DFT results

compound  space group  functional  remark  result
ScPd5Ag2  I4/mmm  r2SCAN  -  N(EF) 0.39 per eV per atom
K2AgCeBr6  #14  r²SCAN+U  -  mean Bader atomic volume of potassium 22.7 Å³; mean Bader atomic volume of silver 20.6 Å³; mean Bader atomic volume of cerium 21.0 Å³; mean Bader atomic volume of bromine 41.3 Å³
GaPO3S  P1  r2SCAN  -  Ga 4s orbital occupancy per atom 0.6; centre of gravity of the occupied Ga 4s states with respect to the top of the valence band -7.44 eV; Ga 4p orbital occupancy per atom 0.9; centre of gravity of the occupied Ga 4p states with respect to the top of the valence band -4.77 eV; P 3p orbital occupancy per atom 1.2; centre of gravity of the occupied P 3p states with respect to the top of the valence band -5.57 eV
MnAsS  #31  r2SCAN  metallic, and in good metals electrons carry most of the heat  Pugh's ratio B/G 1.74; longitudinal sound velocity vL 4.86 km s⁻¹; transverse sound velocity 2.77 km s⁻¹; mean sound speed 3.08 km s⁻¹; Debye temperature 345 K; minimum lattice thermal conductivity 0.82 W/(m·K)
NaTl2US4  #10  r²SCAN+rVV10  -  mean atomic volume 25.6 Å³/atom
CrVO2Br2  #25  r²SCAN+U+rVV10  -  effective electron mass in the a direction 2.1 m₀; conduction-band effective mass along b 6.1 m₀; electron effective mass along the c axis 18 m₀
Y2Pd3CuSi4  #115  r2SCAN  -  real permittivity ε′ at 633 nm -2.1; optical dielectric constant (imaginary part, 633 nm) 12
Ti9ZnBi2  P4/mmm  r2SCAN  -  mean atomic volume 18.0 Å³/atom